Cd9O2S7 (P-4m2) / r2SCAN+rVV10 / heat of formation: -0.87 eV atom⁻¹
Fe4Sb4Ti3Zr (P-43m) / DFT-r2SCAN / heat of formation: -0.37 eV atom⁻¹
Ca2GeHfO6 (R3) / DFT-r2SCAN / heat of formation: -3.00 eV atom⁻¹
Bi2Ir2O7 pyrochlore / DFT-r2SCAN / heat of formation: -1.11 eV atom⁻¹
Re4Ta3Zr (R3m) / DFT-r2SCAN / heat of formation: -0.22 eV atom⁻¹
Mo2ReW2 (I4/mmm) / DFT-PBEsol / heat of formation: 0.05 eV atom⁻¹
CdGeIn3N5 (P2_1) / DFT-r2SCAN / heat of formation: -0.10 eV atom⁻¹
RuZn (Pm-3m) / DFT-r2SCAN / heat of formation: 0.09 eV atom⁻¹